Simulation summary

crystal, symmetry, system, theory, remark, formation enthalpy [eV]
Mg2HgZnTe4, Pm, "neutral Mg vacancy (site 1 of 2), 32-atom cell, from the pure elements", r2SCAN, -, 3.97
Sc3In3Ga2N8, C2/m, "neutral point defect Ga_In (site 2 of 2), 48-atom cell, chemical potentials of the pure elements", r2SCAN, -, -0.39
SiSn, Pmm2, "neutral point defect O_i, Si-rich environment, 24 atoms per supercell", r2SCAN, -, -3.52
Pb4Sn2Se3Te3, P1, "neutral Pb vacancy (site 4 of 4), 24-atom cell, from the pure elements", r2SCAN+rVV10, -, 1.62
Ni4AuZn3, Pmma, "neutral Au-on-Zn antisite (site 2 of 3), 32-atom cell, from the pure elements", PBEsol, -, 0.68
Bi2InSe4I, C2/m, "neutral point defect Kr_i, 24-atom cell, chemical potentials of the pure elements", SCAN+rVV10, doubtful: it includes the strain energy of another functional's geometry, 1.77
HfMoCr4, F-43m, "neutral Hf vacancy, 24-atom cell, from the pure elements", PBEsol, -, 4.15
Cd6HgTe7, R3m, "neutral point defect Te_Cd (site 5 of 6), 42-atom cell, chemical potentials of the pure elements", r2SCAN, -, 2.48
Hf3Si, I4/mmm, "neutral point defect V_Hf (site 2 of 2), Hf-rich environment, 36 atoms per supercell", vdW-DF-C09, doubtful: it includes the strain energy of another functional's geometry, 1.30
La2Pd4Sb3As, P-4m2, "neutral point defect V_La, 30-atom cell, chemical potentials of the pure elements", PET-MAD-S 1.6 (machine-learned potential), -, 4.09
Sr2PdCu4Sb3, P-4m2, "neutral point defect Ar_i, 30-atom cell, chemical potentials of the pure elements", PBEsol, -, 4.12
Ru3Co3Ge2Si4, Amm2, "neutral point defect V_Ru (next to 2 Co, 4 Ge, 4 Ru and 4 Si), 36-atom cell, chemical potentials of the pure elements", r2SCAN, -, 0.97